DFT results

| Formula | Symmetry | Case | Method | Remark | Result |
|---|---|---|---|---|---|
| isolated Ag_ad on Ir(111) (biaxial tension, ε = 1.5%) | - | - | RPBE | not checked against measurements | hopping diffusion barrier in the easiest direction 0.092 eV |
| bare Al(111) surface | - | ordered monolayer of the alkyne C20H38 (R-C≡CH → RCC* + ½ H2, R = octadecyl), grafting density 4.15 molecules/nm², 2 per simulation cell | BEEF-vdW on rev-vdW-DF2 geometries | not checked against measurements; a thicker slab binds a little more weakly | reaction energy per molecule (from the uncoated surface and the gas, negative if favourable) -1.63 eV |
| AlN₂Ti | #141 | interstitial P (Pᵢ), secondary low-energy P kick-out site at N, 3 Al, 3 Ti and 2 N nearest neighbours, off-site N relaxation, 0.08 Å from the nearest ideal N site | r2SCAN | rough, from a coarse k-mesh | relaxation volume 23.0 Å³ |
| am-Ga₂O₃ | - | O atom (bonded to 3 Ga; 3.29 Å from the defect) at an O vacancy (charge +2; the missing O was bonded to 3 Ga; nearest metals Ga at 2.0 Å, Ga at 2.2 Å, Ga at 2.6 Å, Ga at 3.1 Å and Ga at 3.4 Å) | r2SCAN | not checked against measurements; a learned potential made the glass; without the cell's charged background, about 0.2 eV higher per unit of positive charge; with the core hole its sign may differ | initial-state O 1s binding-energy shift (relative to its element's mean in the defect-free film) 0.29 eV; initial-state O 1s binding-energy shift (relative to the same atom without the defect) 0.11 eV |
| Co | #194 | free-standing 2.98 nm thick (10-10) film, 28 atomic layers thick, Co termination on both sides, each cut 0.71 Å above the adjacent plane, at 300 K, current ∥ [12̄10], atomic-sphere projection | PBEsol | a lower magnetic state may have been missed | share of the ballistic conductance (layer 1 from the top) 4.1 %; share of the ballistic conductance (layer 2 from the top) 3.6 %; share of the ballistic conductance (layer 3 from the top) 3.7 %; share of the ballistic conductance (layer 4 from the top) 3.4 %; share of the ballistic conductance (layer 5 from the top) 3.5 %; share of the ballistic conductance (layer 6 from the top) 3.4 % |
| chlorine-terminated m-HfO₂(1̄11) with a Cl surface density of 9.2 nm⁻² | - | reaction Hf* + 4 Cl* + dmpe(g) → Hf vacancy + HfCl4(dmpe)(g) (dmpe = 1,2-bis(dimethylphosphino)ethane) at a top Hf atom (originally bonded to 4 O and 3 Cl), surface unit cell of 1.31 nm² | ωB97M-V//r2SCAN+rVV10 | not checked against measurements; includes the strain of a crowded layer; may include a rearrangement of the surface | overall reaction energy per atom removed -0.22 eV |
| theta-Al₂O₃ | - | complex formed by a N-for-O substitution and an Al-site vacancy (NO–VAl), charge -2, spin 1, on the Al site with 4 O at a mean 1.77 Å and the O site with 3 Al at a mean 1.83 Å, about Cs symmetry, nucleus: Al with 5 O at 1.84 to 2.09 Å and 1 N at 1.93 Å, 1.93 Å from the atom with the most spin, mean of 2 alike | DD-PBE0 on HSE06 geometries | the isotropic part lacks core polarization | isotropic ²⁷Al hyperfine coupling a -11.1 MHz; axial ²⁷Al hyperfine coupling b (A∥ = a + 2b) 2.64 MHz |
| Te-doped GaSb (F-43m, 5.5×10²⁰ cm⁻³, 3.12% of Sb sites substituted) | - | periodically repeated neutral impurity, at the pure host's r2SCAN+rVV10 lattice constants, SOC not included | LAK on r2SCAN geometries | the same calculation in HSE06 missed its lab check; the sampled k-points may miss some valleys | Fermi level above the valence band edge 1.205 eV; rise of the absorption edge 0.480 eV; optical effective mass of the electrons 0.183 m_e; unscreened plasma energy 2.04 eV |
| OZn | - | complex formed by a Cu-for-Zn substitution and a Si-for-Zn substitution (CuZn–SiZn), charge +1, C1 symmetry, local vibrational mode: the 4th highest of 6, mostly of atoms other than the defect's Si | r2SCAN | its lab check passed, but had no case like this | harmonic wavenumber 774 cm-1; harmonic wavenumber (³⁰Si in place of ²⁸Si at the defect's Si) 773 cm-1 |
| crystalline ZnTe (F-43m) containing 6.25 Na_Zn impurities per hundred Zn sites (1.1×10²¹ cm⁻³) | - | periodically repeated neutral impurity, at the pure host's r2SCAN+rVV10 lattice constants, SOC not included | HSE06 on r2SCAN geometries | this method missed its lab check | rise of the absorption edge 0.460 eV; optical effective mass of the holes 0.612 m_e; unscreened plasma energy 1.58 eV |
| bare β-Si3N4(0001) | - | C atom (bonded to 3 H and C; 3.5 Å above the adsorbate-free surface's top heavy atom; one of 3 alike) of intact adsorbed Si(OEt)4, coverage 0.67 per nm² | r2SCAN ΔSCF on r2SCAN+rVV10 geometries | its lab check passed, but had no case like this; the surface is metastable, as it has a lower form; partly dissociated, with a bond stretched by over 18% | core-level C 1s binding energy (from the vacuum level of the adsorbate-free surface, calibrated to one measured line) 290.81 eV |
| MgO₂Zn | #26 | Sn-for-Zn substitution (SnZn), atomically ordered alloy | r2SCAN with HSE06 band edges | an unsure finite-size correction; the host's gap may be too narrow | transition level above valence band (+2/+1) 2.69 eV; transition level below conduction band (+2/+1) 1.17 eV |